TeSe2, sheet; r2SCAN; EA 5.1 eV
MgSnZn2O4 (Cm), (010) surface, 5.0 Å film; PBEsol; EA 2.7 eV